monoclinic BaAg2GeSSe3 (space group Cm, monoclinic) / SevenNet-0 (machine-learned potential) / volume: 27 Å³ per atom
tetragonal CsKSe (space group P4/nmm, tetragonal) / DFT (PBEsol) / hole mass (harmonic mean over directions): 1.482 m_e / shear modulus (Hill average): 6.97 GPa / Young's modulus (Hill average): 18.25 GPa / elastic constant C11: 26.60 GPa / elastic constant C12: 6.03 GPa